First-principles data

PET-OMat-S (machine-learned potential) predicts that HfZrC2 [Fd-3m] has a ΔE relative to the R-3m configuration of -0.030 meV atom⁻¹.
DFT-r2SCAN gives Co3O4 [Fd-3m] a net magnetization of 0.95 Bohr magnetons per atom.